Computed values

formula; symmetry; functional; remark; result
Ba2AlP2; Cmc21, No. 36; rMS-RPBEl; doubtful; mean density of states in a window of roughly ±0.2 eV centred on EF 0.315 states/eV per atom
PbSnMgSe3; P21/m, No. 11; DFT-PBEsol; -; atomic volume 28.0 Å^3/atom